{"compound": "B2 cobalt aluminide", "method": "HSEsol", "atomic volume [A^3/atom]": 10.9}
{"compound": "HfMoSe4", "space_group": "No. 12", "method": "r2SCAN+rVV10", "atomic volume [A^3/atom]": 23.5}
{"compound": "Lu4Ir2AgAuC2", "space_group": "No. 139", "method": "vdW-DF2", "atomic volume [A^3/atom]": 19.7}
{"compound": "ordered CaMg1.5Cd0.5Sb2", "space_group": "No. 8", "method": "PBEsol", "atomic volume [A^3/atom]": 27.8}
{"compound": "ordered Cd0.5Hg0.5Se", "space_group": "No. 160", "method": "PBEsol", "atomic volume [A^3/atom]": 28.5}
{"compound": "half-Heusler HfPtGe", "space_group": "F-43m", "system": "at 5 GPa", "method": "PBEsol", "atomic volume [A^3/atom]": 18.4}
{"compound": "MgCd3Hg2S6", "space_group": "No. 156", "method": "BEEF-vdW", "atomic volume [A^3/atom]": 26.4}
{"compound": "KMgCuSe2", "space_group": "No. 13", "system": "under an applied pressure of 6 GPa", "method": "r2SCAN", "atomic volume [A^3/atom]": 21.9}
{"compound": "ZnSnPAs", "space_group": "R3m", "method": "PBEsol", "atomic volume [A^3/atom]": 23.6}
{"compound": "ordered In0.5Ga0.5P0.5As0.5", "space_group": "No. 160", "system": "-4.5% equibiaxial strain in (0001)", "method": "PBEsol", "atomic volume [A^3/atom]": 22.5}
{"compound": "ordered SrRu2SiAs0.5P0.5", "space_group": "No. 38", "system": "under uniaxial strain of -2% in the [010] direction", "method": "r2SCAN", "atomic volume [A^3/atom]": 18.2}
{"compound": "MgScAg2", "space_group": "No. 225", "method": "LDA", "atomic volume [A^3/atom]": 17.7}
{"compound": "In3Ga4P6As", "space_group": "No. 160", "system": "-1.5% equibiaxial strain in (0001)", "method": "MACE-MPA-0+D3(BJ) (machine-learned potential)", "atomic volume [A^3/atom]": 22.6}
{"compound": "Hf2Zr2CN", "space_group": "No. 65", "method": "HSE06", "atomic volume [A^3/atom]": 16.1}
{"compound": "Sn2GeSe6", "space_group": "No. 148", "method": "r2SCAN+D3(BJ)", "atomic volume [A^3/atom]": 25.1}
{"compound": "NaBiTi2O6", "space_group": "R3", "method": "HSE03+SOC", "atomic volume [A^3/atom]": 11.8}
{"compound": "HfZr2Ni3", "space_group": "No. 123", "method": "SevenNet-l3i5 (machine-learned potential)", "atomic volume [A^3/atom]": 16.4}
{"compound": "ordered EuPd2As0.5P1.5", "space_group": "No. 38", "method": "HSE06", "atomic volume [A^3/atom]": 17.7}
{"compound": "Cd3MgS2Se2", "space_group": "R3m", "method": "PET-OMat-S (machine-learned potential)", "atomic volume [A^3/atom]": 27.2}
{"compound": "ZrV2Al2", "space_group": "No. 127", "method": "PBEsol", "atomic volume [A^3/atom]": 15.8}
{"compound": "ZrNiSi4", "space_group": "No. 166", "method": "r2SCAN", "atomic volume [A^3/atom]": 15.6}
{"compound": "Be2Zn3Se4Te", "space_group": "No. 160", "system": "-2% equibiaxial strain in (11-20)", "method": "r2SCAN+D4", "atomic volume [A^3/atom]": 20.8}
{"compound": "NbRh7", "space_group": "No. 225", "method": "SCAN", "atomic volume [A^3/atom]": 13.9}
{"compound": "FeAu", "space_group": "No. 129", "method": "r2SCAN", "atomic volume [A^3/atom]": 14.9}